First-principles data

| formula | symmetry | system | method | remark | result |
|---|---|---|---|---|---|
| SF6 on a fluorinated rutile SnO2(110) slab with 4.7 terminal and 4.7 bridging F per square nanometre | - | molecular adsorption, coverage 0.78 nm⁻² | r2SCAN+rVV10 | not checked against measurements; depends on the slab's thickness | E_slab+ads − E_slab − E_ads,free -0.31 eV |
| hexagonal La2O3 | P-3m1 | Co on La's site, charge +3, spin 5/2, about Cs symmetry, nucleus: Co with 4 O at 1.79 to 1.83 Å, part of the defect and with the most spin | DD-PBE0 on HSE06 geometries | a lower, rearranged state exists | net spin within the atom's Voronoi cell 3.235 electrons |
| diffusion of the pair of substitutional O and a vacancy on N sites along the Σ13 (510)[001] symmetric tilt grain boundary in rock-salt TiN | - | - | GGA-PBEsol | not checked against measurements | defect formation energy at the boundary minus that of the same defect in bulk TiN -0.54 eV |
| gallium zinc oxide (amorphous, 1 Ga per 5 Zn) | - | Ga atom (bonded to 4 O; 3.68 Å from the defect) at an O vacancy holding one H (charge -1; as H on metal; the missing O was bonded to 1 Ga and 3 Zn; nearest metals Ga at 1.6 Å, Zn at 1.8 Å, Zn at 2.1 Å, Zn at 2.7 Å and Ga at 3.2 Å) | HSE06 on r2SCAN geometries | such values missed their lab check; a learned potential made the glass; metals trap two of the electrons, and in HSE06 such forms are almost never as stable as charge +1 | nuclear quadrupole coupling constant C_Q of ⁷¹Ga -11.9 MHz |
| OH-terminated amorphous Ta2O5 (4.7 OH nm⁻²) | - | Si atom (in C3H9Si; bonded to 3 C, and to O of the surface) of reacted SiMe3Cl (split into C3H9Si (on O) and Cl (with no bond to the surface)), adsorbed at an areal density of 0.79/nm² | PBEsol ΔSCF on r2SCAN+rVV10 geometries | not checked against measurements; one small patch, and a learned potential made the glass; the surface is metastable, as it has a lower form; other products may be lower | Si 2p3/2 binding energy minus that of Si bonded to 3 C and one Cl in Si(CH3)3Cl gas -1.97 eV |
| indium gallium oxide (amorphous, 2 In per 1 Ga) | - | O atom (bonded to 3 In and 1 Ga; 3.16 Å from the defect) at an O vacancy (charge +2; the missing O was bonded to 2 In and 2 Ga; nearest metals In at 1.8 Å, Ga at 2.1 Å, In at 2.2 Å, Ga at 2.6 Å and Ga at 3.4 Å) | r²SCAN | such values missed their lab check; a learned potential made the glass; includes a lasting rearrangement of the glass; the sign means little, as η is near 1 | ¹⁷O quadrupolar coupling constant C_Q 2.56 MHz; quadrupole asymmetry parameter η 0.92 |
| clean GaSb(110) surface | - | neutral In atom on Ga's site, surface cell area 1.58 nm² | r2SCAN+rVV10 | - | Bader partial charge on indium in the outermost atomic layer 0.47 e; q(In) from Bader partitioning, layer 2 0.47 e; Bader partial charge on indium in the 3rd atomic layer 0.47 e; QTAIM charge of the In atom in the fourth atomic layer 0.49 e; Bader partial charge on indium in the 6th atomic layer 0.49 e |
| TiSi | Pnma, no. 62 | tantalum incorporated on the titanium sublattice (Ta_Ti), element-rich limits at μi = μi(pure element) or where a vacancy formation energy reaches zero, other compounds neglected | PBEsol on r2SCAN geometries | not checked against measurements | heat of solution of bulk tantalum at the Ti-rich limit 0.51 eV; heat of solution of bulk tantalum at the Si-rich limit -1.20 eV |
| wurtzite GaN | P63mc, no. 186 | phosphorus incorporated on the nitrogen sublattice paired with a nitrogen monovacancy (P_N–V_N), charge +3, Cs symmetry, local vibrational mode: the highest of 3, in a phonon gap | r²SCAN | - | KE(defect P)/KE(mode) 0.46; fraction of the mode's kinetic energy on a nearby N atom 0.13; kinetic energy fraction of the mode localized on a Ga neighbor at 2.20 Å from the defect P 0.06; kinetic energy fraction of the mode localized on a Ga neighbor at 2.18 Å from the defect P 0.06; tilt of the defect P atom's oscillation direction away from the c-axis 43 degrees |
| wet-etch reaction in which aqueous F⁻ breaks the Si-Si bond of silicon modeled as a SiH(SiH3)2-SiH3 cluster | - | 4 extra explicit H2O, [etchant] = 1 M, associative pathway | PBE0-D3(BJ)/SMD//B3LYP-D4 | this method missed its lab check; no saddle was found, so a constrained structure stands in for it | G(TS2) − G(separated reactants) for the Si–Si bond-breaking step at 25 °C 115.7 kJ mol⁻¹; Gibbs energy of the third activated complex (Si-O bond forming) minus the summed Gibbs energies of the individual reactants at 25 °C 119.1 kJ mol⁻¹ |
| MgF2(110) facet | - | ligand transfer F* + BCl3 → Cl* + BFCl2, which hands Cl to a top Mg atom (originally bonded to 5 F; already with 1 Cl in place of as many F), surface unit cell of 1.58 nm² | ωB97M-V//r2SCAN+rVV10 | r2SCAN+rVV10 missed its lab check on barriers; a lower path may exist | Ea from the adsorbed state 1.03 eV; saddle-point energy relative to the separated reactants -0.06 eV; transition-state energy relative to the adsorbed products 0.33 eV |
| indium zinc oxide (amorphous, 5 In per 1 Zn) | - | O atom (bonded to 3 In and 1 Zn; 3.09 Å from the defect) at an O vacancy (charge +2; the missing O was bonded to 3 In; nearest metals In at 1.9 Å, In at 2.0 Å, In at 2.2 Å, In at 3.7 Å and In at 3.9 Å) | r²SCAN | such values missed their lab check; a learned potential made the glass | ¹⁷O quadrupolar coupling constant C_Q -1.58 MHz; quadrupole asymmetry parameter η 0.78 |
| h-BN-like GaN with 8.33% In substitution on the cation sublattice, layers constrained to be planar | - | wz (0001) in-plane lattice, ε∥ = -3%, 1 SQS, Ga44In4N48 | r²SCAN | not checked against measurements | energy referenced to the wurtzite film 659.4 meV per formula unit |
| gaseous CoCp(PMe3)⁺ | - | quartet, cation of: (cyclopentadienyl)(trimethylphosphine)cobalt | ωB97X-D3(BJ) | - | stockholder (Hirshfeld) charge on Co 0.34 e; total Hirshfeld charge of the cyclopentadienyl group 0.15 e; Hirshfeld charge of the P(CH3)3 ligand 0.51 e; Hirshfeld spin population on the Co atom 2.59; Hirshfeld spin on Cp 0.35; Hirshfeld spin density on the trimethylphosphine ligand 0.06 |
| gallium zinc oxide (amorphous, 1 Ga per 1 Zn) | - | O atom (bonded to 2 Ga and 1 Zn; to 2 Ga and 2 Zn without the defect; 3.11 Å from the defect) at interstitial H (charge +1; as a hydroxyl; nearest metals Ga at 2.4 Å, Zn at 2.6 Å, Zn at 2.9 Å, Ga at 3.2 Å and Zn at 3.2 Å) | r²SCAN | such values missed their lab check; a learned potential made the glass; includes a lasting rearrangement of the glass | ¹⁷O quadrupolar coupling constant C_Q 4.60 MHz; quadrupole asymmetry parameter η 0.50 |
| SiO2/4H-SiC structure with polar interfaces | - | C atom (bonded to 3 Si at 1.77 to 1.78 Å; 2.1 Å from the defect's centre; 5.7 Å into the 4H-SiC from the interface at the C face (000-1) of 4H-SiC) (the lower in binding energy of 2 such) at a Si vacancy (charge -3; spin moment 1 μB; 6.4 Å into the 4H-SiC from the interface at the C face (000-1) of 4H-SiC) in a stack | r2SCAN ΔSCF on HSE06 geometries | atoms' shifts narrowly missed their lab check; one small model of the interface; the mean of any spin-split line | C 1s core-level shift relative to the same atom in the defect-free structure -3.04 eV |